## InGaP2 (P3m1), +1.5% biaxial strain in the (0001) plane
GFN1-xTB (tight binding) results
strain-induced change in total energy: 4.641 meV per atom
average in-plane normal stress (+ tensile, − compressive): 2.025 GPa

## Na₃TeF (Pm-3m, #221), ε_biax = +1.5% in the (001) plane
PET-MAD-S 1.6+D3(BJ) (machine-learned potential) results
strain-induced change in total energy: 2.494 meV per atom
average in-plane normal stress (+ tensile, − compressive): 1.352 GPa